First-principles data

- Al8 Hf3 Sc1 [P3m1, no. 156], neutral Al-site vacancy (site 3 of 4), 36-atom cell: TM electronic DOS in a window of about ±0.4 eV centered on the Fermi energy 0.526 states/eV per atom
- PdNi3N [C2/m], neutral N vacancy, 30-atom cell: hybrid DFT (HSE06) electronic DOS in a window of about ±0.4 eV centered on the Fermi energy 0.580 states/eV per atom
- Ge4 Pt2 Ta3 Zr1 [Cm, no. 8]: vdW-DF3-opt2 electronic DOS in a window of about ±0.4 eV centered on the Fermi energy 0.394 states/eV per atom
- Rh2In2Sn [P4/mbm]: r2SCAN+D3(BJ)-ATM electronic DOS in a window of about ±0.4 eV centered on the Fermi energy 0.411 states/eV per atom
- Bi1 Mg5 Rh4 [P4/mmm, no. 123], Fe on the Rh site (14-fold site), 1 in 16: DFT (r2SCAN) electronic DOS in a window of about ±0.4 eV centered on the Fermi energy 0.394 states/eV per atom, electron spin polarization in an energy window around EF -8.02 %, net spin magnetic moment per cell 4.183 μB, largest local spin magnetic moment μ_spin 3.317 μB
- LaCoIn5 [P4/mmm], Pd substituting for Co, 1 in 4: optB86b-vdW electronic DOS in a window of about ±0.4 eV centered on the Fermi energy 0.493 states/eV per atom
- Ag5 Co7 Cu2 [P3m1, no. 156], Au on the Cu site (site 1 of 2), 16.7% Au: DFT (PBEsol) electronic DOS in a window of about ±0.4 eV centered on the Fermi energy 0.755 states/eV per atom, electron spin polarization in an energy window around EF -56.58 %, net spin magnetic moment per cell 35.08 μB, largest local spin magnetic moment μ_spin 1.767 μB
- Mg2Y2Cu [C2/c]: DFT (PBEsol) electronic DOS in a window of about ±0.4 eV centered on the Fermi energy 0.866 states/eV per atom
- Cu1 S1 [F4̄3m, no. 216]: LAK electronic DOS in a window of about ±0.4 eV centered on the Fermi energy 0.771 states/eV per atom
- Ge3 Mo1 Si1 W1 [Cm, no. 8], neutral W-site vacancy, 36-atom cell: rMS-RPBEl electronic DOS in a window of about ±0.4 eV centered on the Fermi energy 0.187 states/eV per atom
- Co4 Cu1 Zr1 [F4̄3m, no. 216], Cd on the Cu site, 1 in 4: DFT (r2SCAN) electronic DOS in a window of about ±0.4 eV centered on the Fermi energy 0.873 states/eV per atom, electron spin polarization in an energy window around EF -52.46 %, net spin magnetic moment per cell 22.41 μB, largest local spin magnetic moment μ_spin 1.712 μB
- Bi1 O2 Y2 [I4/mmm, no. 139], Hf on the Bi site, 1 in 5: hybrid DFT (HSE06) electronic DOS in a window of about ±0.4 eV centered on the Fermi energy 0.060 states/eV per atom
- Co2 Fe1 Ga4 [I4/mmm, no. 139]: BEEF-vdW electronic DOS in a window of about ±0.4 eV centered on the Fermi energy 0.591 states/eV per atom, largest local spin magnetic moment μ_spin 0.010 μB
- Pd2Au3Cu [C2/m], Ag substituting for Pd (site 1 of 3), 1 in 12: DFT (PBEsol) electronic DOS in a window of about ±0.4 eV centered on the Fermi energy 0.417 states/eV per atom
- ZrNi4Ga [F-43m], neutral Ni vacancy, 24-atom cell: hybrid DFT (HSE06) electronic DOS in a window of about ±0.4 eV centered on the Fermi energy 0.485 states/eV per atom
- Ge3 Ti4 W1 [I4/mcm, no. 140]: hybrid DFT (HSE06) electronic DOS in a window of about ±0.4 eV centered on the Fermi energy 0.430 states/eV per atom